First-principles data

Crystal & Space group & Theory & Result \\
\hline
NdMnAsO & P4/nmm, #129 & DFT-r2SCAN & density 6.50 g/cm³ \\
Cu3CdSbS5 & Pnma & r2SCAN+rVV10 & density 4.88 g/cm³; energy above competing phases 58 meV/atom; cohesive energy 3.55 eV/atom; states at Fermi level 0.43 per eV per atom \\